Simulation summary

melt-quenched amorphous InGaZnO4 (quench rate 270 K/ps), O atom (bonded to 1 In and 2 Ga; 3.91 Å from the defect) at interstitial H (charge +1; as a hydroxyl; nearest metals Ga at 2.5 Å, In at 2.7 Å, Zn at 3.0 Å, In at 3.2 Å and Ga at 3.6 Å) / r²SCAN (remark: such values missed their lab check; a learned potential made the glass) / ¹⁷O quadrupolar coupling constant C_Q: 4.89 MHz / η (EFG): 0.54